Calculated properties

ordered In0.5Al0.5As0.25P0.25Sb0.5 (space group Pmm2, No. 25), (1,1) superlattice by PBE -> mean distance from P to its 4 nearest neighbours 2.550 Å
ordered In0.75Al0.25P (space group Cm, No. 8) by PBEsol -> mean distance from P to its 4 nearest neighbours 2.501 Å
AlGa3N2PSb (space group Cm, No. 8), (1,1) superlattice by PBEsol -> mean distance from P to its 4 nearest neighbours 2.336 Å, mean distance from Sb to its 4 nearest neighbours 2.708 Å
ordered In0.25Al0.75As0.5P0.5 (space group Pmm2, No. 25), (2,2) superlattice by r2SCAN -> mean distance from P to its 4 nearest neighbours 2.431 Å